{"compound": "Ag2ZnSiO4", "space_group": "No. 7", "method": "r2SCAN", "density [g cm⁻³]": 5.97, "energy relative to the most stable decomposition products [meV/atom]": 15, "atomisation energy per atom [eV per atom]": 4.51}
{"compound": "AsSe2", "space_group": "No. 5", "method": "HSE06", "calculated direct band gap [eV]": 1.98}